Simulation summary

PET-OMat-S (machine-learned potential) run on Hf3Au3Zn3Al2Ga [#2] finished: lowest optical phonon at the zone centre (negative if imaginary) = 29.25 cm⁻¹
B3LYP run on Ga3PAsSb [#156] finished: theoretical band gap = 0.62 eV
PBEsol run on VPd3 [#194], -0.75% equibiaxial strain in (0001) finished: net magnetic moment = 0.25 μB per atom
PET-OMat-S (machine-learned potential) run on CdZn4S2Se3 [#119] finished: shear modulus (Hill average) = 25.80 GPa, Young's modulus (Hill average) = 67.34 GPa, elastic constant C11 = 98.49 GPa, elastic constant C12 = 26.79 GPa, elastic constant C13 = 46.87 GPa, elastic constant C33 = 80.38 GPa
PBEsol run on CdCoOS [#129] finished: net magnetic moment = 0.23 μB per atom
LDA run on NaAlSiO4 [I-4] finished: theoretical band gap = 4.78 eV
r2SCAN run on C6H7BrO3 [#1] (remark: doubtful) finished: mean electron effective mass = 2.08 electron masses
r2SCAN run on CoNi [#164] finished: net magnetic moment = 1.23 μB per atom [lab value: Co0.5Ni0.5 (alloy, fcc, Fm-3m): saturation moment per atom 1.173 μB (298 K)]